Simulation summary

the reaction Ru(CH3C(CH)CHC(CH2)CH3)(dmpd)* → Ru(dmpd)* + CH3C(CH)CHC(CH2)CH3* on Ru(0001), dmpd: 2,4-dimethylpentadienyl / rev-vdW-DF2 (remark: this method puts whole depositions too far uphill) / reaction energy E_rxn, non-interacting separate adsorbates -0.43 eV
step NH* + O* → OH* + N* on the (321) facet of Mo / optB88-vdW//rev-vdW-DF2 (remark: not checked against measurements) / reaction energy E_rxn, non-interacting separate adsorbates 0.51 eV
bond scission in Mo(NH)(OH)* to give Mo(OH)* and NH* on a β-Mo2N(001) slab terminated by Mo and N atoms / r2SCAN+rVV10//rev-vdW-DF2 (remark: this method puts whole depositions too far uphill) / reaction energy E_rxn, non-interacting separate adsorbates 0.89 eV
the reaction ZnCl* → Zn* + Cl* on Rh(111) / r2SCAN+rVV10//rev-vdW-DF2 (remark: this method puts whole depositions too far uphill; the slab's lower magnetic state isn't used) / reaction energy E_rxn, non-interacting separate adsorbates -0.23 eV
amorphous SiO2 with 4.1 OH per nm², reaction [CHO2]* + Mo(CO)6 → [CHO2]Mo(CO)5* + CO at a full inhibitor layer of HCOOH (bound by HCOOH + OH* → CHO2* + H2O; 4.1 per nm²), less one molecule per cell,, 1.45 nm² cell / ωB97M-V//r2SCAN+rVV10 (remark: not checked against measurements; one patch of a glass that a learned potential made; the slab has a lower form) / energy change of reaction from isolated reactants to adsorbed products -0.04 eV / overall energy change of reaction from isolated reactants to isolated products 0.12 eV
a-HfO2 (6.7 OH/nm²), reaction MoO2Cl2 → MoO2Cl* + Cl* at a full inhibitor layer of 3-hexyne (bound by hexyne + H* → C6H11*; 2.5 per nm²), A = 1.19 nm² per cell / rev-vdW-DF2//r2SCAN+rVV10 (remark: not checked against measurements; one patch of a glass that a learned potential made) / energy change of reaction from isolated reactants to adsorbed products -0.48 eV
the reaction SiI2N(CH3)2* → SiIN(CH3)2* + I* on Si-terminated hexagonal MoSi2(10-11) / optB88-vdW//rev-vdW-DF2 (remark: not checked against measurements; the surface itself rearranges) / reaction energy E_rxn, non-interacting separate adsorbates -0.84 eV
dissociation of adsorbed NH2 into adsorbed NH and H on the Al/Sc-terminated Al3Sc(111) surface / RPBE//rev-vdW-DF2 (remark: not checked against measurements) / reaction energy E_rxn, non-interacting separate adsorbates -0.44 eV
CH2CN* → CH2* + CN* on Al/Co-terminated CoAl(110) / r2SCAN+rVV10//rev-vdW-DF2 (remark: not checked against measurements; the slab's lower magnetic state isn't used) / reaction energy E_rxn, non-interacting separate adsorbates -0.21 eV
loss of one H atom from adsorbed CH2CH2CHC to the Ir(211) surface, leaving CHCH2CHC* and H* / rev-vdW-DF2 (remark: not checked against measurements) / reaction energy E_rxn, non-interacting separate adsorbates -0.30 eV
reaction Ti(CH3)* → Ti* + CH3* on Si-terminated C54-TiSi2(111) / rev-vdW-DF2 (remark: this method puts whole depositions too far uphill) / reaction energy E_rxn, non-interacting separate adsorbates 0.14 eV
bond scission of adsorbed SiCl2CH3 that gives CH3* and SiCl2* on the Si-terminated (110) surface of Mo3Si / r2SCAN+rVV10//rev-vdW-DF2 (remark: not checked against measurements) / reaction energy E_rxn, non-interacting separate adsorbates 0.26 eV
loss of one Cl atom from adsorbed SiCl(CH3)3 to the Cu(111) surface, leaving Si(CH3)3* and Cl* / RPBE//rev-vdW-DF2 (remark: not checked against measurements) / reaction energy E_rxn, non-interacting separate adsorbates 0.39 eV
hydroxylated m-ZrO2(-111), bridging OH coverage 4.5 nm⁻², reaction O-H* + HfCp2Me2 → O-Hf(C5H5)Me2* + CpH (HfCp2Me2 = bis(cyclopentadienyl)dimethylhafnium), A = 1.33 nm² per cell / r2SCAN+rVV10 (remark: not checked against measurements) / energy change of reaction from isolated reactants to adsorbed products -1.15 eV / overall energy change of reaction from isolated reactants to isolated products -0.53 eV / overall reaction energy, separated reactants to separated products (annealed surface) -0.70 eV / product desorption energy 0.62 eV
reaction Al(CH3CH(CH2)CH3)2(Me-amd)* → Al(CH3CH(CH2)CH3)(Me-amd)* + CH3CH(CH2)CH3* on Al-terminated RuAl(100), Me-amd: N,N'-dimethylacetamidinate / RPBE//rev-vdW-DF2 (remark: this method puts whole depositions too far uphill) / reaction energy E_rxn, non-interacting separate adsorbates -0.53 eV
the reaction NO* → N* + O* on Si-terminated NbSi2(10-12) / rev-vdW-DF2 (remark: not checked against measurements; the surface itself rearranges) / reaction energy E_rxn, non-interacting separate adsorbates -3.20 eV